When the Mn–Sc complex (Mn_Ga–Sc_Ga) in alpha-GaN (charge -1, spin 5/2, about Cs symmetry, nucleus: Ga with 4 N at 1.91 to 1.97 Å, 3.17 Å from the atom with the most spin) is calculated with DD-PBE0 on HSE06 geometries, the e²qQ/h for ⁶⁹Ga is -12.7 MHz and the Voronoi spin population of the atom is 0.008 electrons.

We ran HSE06 on the F–Li complex (F_O–Li_Ga) in monoclinic Ga₂O₃ (charge +1, spin 1, on the Ga site with 4 O at a mean 1.84 Å and the O site with 3 Ga at a mean 1.91 Å, about Cs symmetry, nucleus: Ga with 4 O at 1.83 to 1.86 Å, 3.31 Å from the atom with the most spin, mean of 2 alike) and found that its e²qQ/h for ⁶⁹Ga is 17.4 MHz, its EFG asymmetry parameter η is 0.80, its Voronoi spin population of the atom is -0.002 electrons, its Ns↑ − Ns↓ in the atom's PAW sphere is -0.001 electrons, its l = 1 component of the spin population in the atom's PAW sphere is -0.002 electrons and its d-orbital spin population in the atom's PAW sphere is 0.001 electrons.